{"compound": "cubic ordered In0.25Al0.75As", "space_group": "P-43m, #215", "system": "point defect Cr_i, ordered alloy", "method": "HSE06", "remark": "a lower state may be missing; less sure for a partly filled d or f shell; a charge may not be stable; this method missed its lab check", "(2+/1+) charge transition level above the VBM [eV]": 0.03, "(2+/1+) charge transition level below the CBM [eV]": 2.12}
{"compound": "diamond cubic Si", "space_group": "Fd-3m", "system": "Bi on Si's site next to interstitial Si, net spin 1 μB at charge 0 and 0 μB at charge -1", "method": "r2SCAN", "remark": "it has rearranged away from the named sites; this method missed its lab check", "acceptor ionization energy (0/1-) [eV]": 0.66, "(0/1-) charge transition level below the CBM [eV]": 0.12}
{"compound": "tetragonal SrTiO3", "space_group": "I4/mcm", "system": "Hg on Ti's site, net spin 1 μB at charge +1 and 0 μB at charge 0, in a metastable form at charge +1", "method": "HSE06", "remark": "one charge is never the lowest (negative U); depends on the cell's size; may include a distortion of the host itself", "(1+/0) charge transition level above the VBM [eV]": 1.06, "donor ionization energy (1+/0) [eV]": 2.29}
{"compound": "beta-Ga2O3", "system": "point defect Pd_Ga, Ga sublattice position coordinated by 6 O atoms, mean separation 2.00 Å, total spin magnetization 0 μB (charge state +1), 1 μB (charge state 0)", "method": "DD-r²SCAN", "(1+/0) charge transition level above the VBM [eV]": 2.88, "donor ionization energy (1+/0) [eV]": 2.66}
{"compound": "stibnite Sb2S3", "space_group": "Pnma", "system": "C on S's site, on the 4c site with 3 Sb neighbours at a mean 2.72 Å", "method": "r²SCAN+rVV10 with HSE06 band edges", "remark": "an unsure finite-size correction", "(6+/2+) charge transition level above the VBM [eV]": 0.71, "(6+/2+) charge transition level below the CBM [eV]": 1.12}
{"compound": "cubic Sc2O3", "system": "point defect B_O", "method": "HSE06", "remark": "the host's gap may be too narrow", "(2+/0) charge transition level above the VBM [eV]": 4.27, "(2+/0) charge transition level below the CBM [eV]": 1.44}
{"compound": "rhombohedral LaAlO3", "system": "point defect Sb_Al, global-minimum configuration found for each charge state", "method": "HSE06", "remark": "not checked against measurements", "(2+/0) charge transition level above the VBM [eV]": 4.41}
{"compound": "cubic ordered Ga0.25Al0.75P", "space_group": "P-43m, #215", "system": "point defect N_i, ordered alloy", "method": "G0W0@r²SCAN + r²SCAN relaxation energies", "remark": "a lower state may be missing; not converged with the cell's size; not checked against measurements", "(1+/0) charge transition level above the VBM [eV]": 0.58, "acceptor ionization energy (0/1-) [eV]": 1.63}
{"compound": "an adatom of Al on free-standing monolayer SnS (puckered)", "method": "HSE06", "remark": "the defect holds the carrier little better than the perfect sheet does; the same atoms are lower as another defect; an unsure charge correction; such values missed their lab check", "(1-/2-) charge transition level above the VBM [eV]": 2.60, "(1-/2-) charge transition level below the CBM [eV]": -0.37, "absolute (-1/-2) transition level (vacuum level = 0) [eV]": -2.61}
{"compound": "MgO", "system": "N_O-Al_Mg, global-minimum configuration found for each charge state", "method": "r2SCAN", "remark": "the pair may not be bound; one charge would lose its carrier to a band; not checked against measurements", "(2+/1+) charge transition level above the VBM [eV]": -0.08, "pressure coefficient of ε(+2/+1) − EV [meV/GPa]": -19, "d(EC − ET)/dp, +2/+1 level [meV/GPa]": 81}
{"compound": "HfSiO4", "space_group": "I41/amd", "system": "interstitial Co", "method": "DD-RSH-CAM", "remark": "a lower state may be missing; less sure for a partly filled d or f shell; this method missed its lab check", "(0/2-) charge transition level above the VBM [eV]": 7.69, "(0/2-) charge transition level below the CBM [eV]": 1.20, "(2-/3-) charge transition level above the VBM [eV]": 8.26, "(2-/3-) charge transition level below the CBM [eV]": 0.63}
{"compound": "4H-SiC", "space_group": "P6_3mc, #186", "system": "C_Si-C_Si, global-minimum configuration found for each charge state", "method": "r2SCAN", "remark": "the pair may not be bound; not checked against measurements", "(1+/0) charge transition level above the VBM [eV]": 0.02, "pressure coefficient of ε(+1/0) − EV [meV/GPa]": -25, "d(EC − ET)/dp, +1/0 level [meV/GPa]": 27}
{"compound": "wurtzite AlN", "space_group": "P63mc", "system": "S on N's site next to Si on Al's site, in its lowest form at each charge", "method": "DD-r²SCAN", "remark": "not checked against measurements", "(1+/0) charge transition level above the VBM [eV]": 4.99, "pressure coefficient of ε(+1/0) − EV [meV/GPa]": 15, "d(EC − ET)/dp, +1/0 level [meV/GPa]": 29}
{"compound": "amorphous Hf2Si2O5N2 with one added Rh atom", "system": "averaged over cells with only the lowest-energy site of each counted", "method": "r2SCAN", "remark": "not checked against measurements; a learned potential made the glass", "(2+/1+) charge transition level above the VBM [eV]": 0.92, "(1+/0) charge transition level above the VBM [eV]": 1.74, "acceptor ionization energy (0/1-) [eV]": 1.95}
{"compound": "GaAs", "system": "V_As-N_As, M_tot = 1 μ_B at q = 0, M_tot = 0 μ_B at q = -1, metastable state at q = 0", "method": "HSE06", "remark": "one charge is never the lowest (negative U)", "acceptor ionization energy (0/1-) [eV]": 0.68, "(0/1-) charge transition level below the CBM [eV]": 0.67}
{"compound": "ordered Ga0.875Al0.125As", "space_group": "F-43m", "system": "Bi substituting for Al, ordered phase of the alloy", "method": "HSE06", "remark": "spin-orbit coupling matters here, and is left out", "(2+/1+) charge transition level above the VBM [eV]": 0.41, "(2+/1+) charge transition level below the CBM [eV]": 1.07, "(1+/0) charge transition level above the VBM [eV]": 0.92, "donor ionization energy (1+/0) [eV]": 0.57}
{"compound": "C", "space_group": "Fd-3m", "system": "Pt on C's site, net spin 0 μB at charge +2 and 1 μB at charge +1", "method": "HISS", "remark": "this method missed its lab check", "(2+/1+) charge transition level above the VBM [eV]": 1.38, "(2+/1+) charge transition level below the CBM [eV]": 4.64}
{"compound": "α-quartz GeO2", "space_group": "P3121", "system": "Be on Ge's site", "method": "HSE06", "remark": "not converged with the cell's size; the host's gap may be too narrow", "(3+/2+) charge transition level above the VBM [eV]": 0.76, "(3+/2+) charge transition level below the CBM [eV]": 4.82, "(2+/1-) charge transition level above the VBM [eV]": 2.11, "(2+/1-) charge transition level below the CBM [eV]": 3.47}
{"compound": "alpha-Al2O3", "space_group": "R-3c, #167", "system": "H_i-C_O, overall spin moment 0 μB when the defect charge is +1, 1 μB when it is 0", "method": "HISS", "remark": "this method missed its lab check", "(1+/0) charge transition level above the VBM [eV]": 3.11, "donor ionization energy (1+/0) [eV]": 6.33}
{"compound": "zinc-blende ZnS", "space_group": "F-43m", "system": "vanadium (V, which isn't a vacancy) on Zn's site, net spin 2 μB at charge +1 and 3 μB at charge 0", "method": "HSE06", "(1+/0) charge transition level above the VBM [eV]": 1.79, "donor ionization energy (1+/0) [eV]": 1.59}
{"compound": "rhombohedral Bi3SbTe6", "space_group": "R-3m, #166", "system": "point defect Ag_i, ordered alloy", "method": "HSE06 + a hydrogenic model with r²SCAN's band mass", "remark": "a lower state may be missing; spin-orbit coupling matters here, and is left out; less sure for a partly filled d or f shell; this method missed its lab check", "(1+/0) charge transition level above the VBM [eV]": 0.72, "donor ionization energy (1+/0) [eV]": 0.00}
{"compound": "Re on Mo's site beside O on Te's site in free-standing monolayer 2H-MoTe2", "method": "dielectric-dependent range-separated hybrid r²SCAN", "remark": "such values missed their lab check", "(1+/0) charge transition level above the VBM [eV]": 0.89, "donor ionization energy (1+/0) [eV]": 1.02, "absolute (+1/0) transition level (vacuum level = 0) [eV]": -4.51, "acceptor ionization energy (0/1-) [eV]": 1.64, "(0/1-) charge transition level below the CBM [eV]": 0.26, "absolute (0/-1) transition level (vacuum level = 0) [eV]": -3.75}
{"compound": "YAG (Y3Al5O12)", "space_group": "Ia-3d", "system": "Cd on Y's site", "method": "HSE06", "remark": "the host's gap may be too narrow; not checked against measurements", "acceptor ionization energy (0/1-) [eV]": 0.89, "(0/1-) charge transition level below the CBM [eV]": 5.39}
{"compound": "tetragonal ordered AlSb0.5As0.5", "space_group": "P-4m2, #115", "system": "point defect Sr_Al, ordered alloy", "method": "HSE06", "remark": "spin-orbit coupling matters here, and is left out; a charge may not be stable; not checked against measurements", "(1+/0) charge transition level above the VBM [eV]": 0.19, "donor ionization energy (1+/0) [eV]": 1.15, "acceptor ionization energy (0/1-) [eV]": 0.40, "(0/1-) charge transition level below the CBM [eV]": 0.94}
{"compound": "Ag-atom interstitial in amorphous SiCN:H film material with hydrogen concentration of 39 at.%", "system": "averaged over cells with only the lowest-energy site of each counted", "method": "PBEsol on r²SCAN geometries", "remark": "not checked against measurements; the glass is a bond-switching model; charge or spin leaves the guest in some cells; inside a band", "(2+/1+) charge transition level above the VBM [eV]": -0.73}
{"compound": "2H-MoSe2", "space_group": "P6_3/mmc, #194", "system": "point defect Mn_Mo", "method": "DD-RSH-CAM", "remark": "less sure for a partly filled d or f shell; a charge may not be stable; this method missed its lab check", "(1+/0) charge transition level above the VBM [eV]": 0.32, "donor ionization energy (1+/0) [eV]": 1.06, "acceptor ionization energy (0/1-) [eV]": 0.43, "(0/1-) charge transition level below the CBM [eV]": 0.96}
{"compound": "zinc-blende Si0.5Ge0.5", "system": "V_Ge-B_Ge, ordered-alloy cell, spin magnetization 0 μB with defect charge -1 and 1 μB with defect charge -2, defect charge -1 taken in a metastable atomic arrangement", "method": "DD-r²SCAN", "remark": "the same atoms are lower as another defect; the spin is unsure; the pair isn't bound at some charges", "(1-/2-) charge transition level above the VBM [eV]": 0.59, "(1-/2-) charge transition level below the CBM [eV]": 0.51}
{"compound": "MgAl2O4 spinel", "space_group": "Fd-3m, #227", "system": "point defect Ce_Mg", "method": "G0W0@r²SCAN + r²SCAN relaxation energies", "remark": "less sure for a partly filled d or f shell; the host's gap may be too narrow; a doubtful quasiparticle; not converged with the cell's size; not checked against measurements", "(2+/1+) charge transition level above the VBM [eV]": 3.03}
{"compound": "InAl3P4", "space_group": "P-43m", "system": "S on P's site, an ordered alloy", "method": "HSE06 + a hydrogenic model with r²SCAN's band mass", "remark": "the host's gap may be too narrow; this method missed its lab check", "(1+/0) charge transition level above the VBM [eV]": 2.32, "donor ionization energy (1+/0) [eV]": 0.08}
{"compound": "ordered Hf0.5Zr0.5O2", "space_group": "Cmmm, #65", "system": "point defect Re_Zr", "method": "r²SCAN with HSE06 band edges", "remark": "spin-orbit coupling matters here, and is left out; less sure for a partly filled d or f shell; a charge may not be stable; the carriers may be the host's own; the host's gap may be too narrow", "(2-/3-) charge transition level above the VBM [eV]": 5.10, "(2-/3-) charge transition level below the CBM [eV]": 0.20}
{"compound": "GaN", "system": "V_N-S_N, global-minimum configuration found for each charge state", "method": "DD-r²SCAN", "remark": "the pair may not be bound; not checked against measurements", "(2+/1+) charge transition level above the VBM [eV]": 2.58, "pressure coefficient of ε(+2/+1) − EV [meV/GPa]": -9, "d(EC − ET)/dp, +2/+1 level [meV/GPa]": 47}
{"compound": "an extra Co atom in amorphous Y2O3", "system": "mean over cells' lowest sites", "method": "PBEsol on r²SCAN geometries", "remark": "not checked against measurements; a learned potential made the glass; an electronic state is unsure", "(1+/0) charge transition level above the VBM [eV]": 2.51}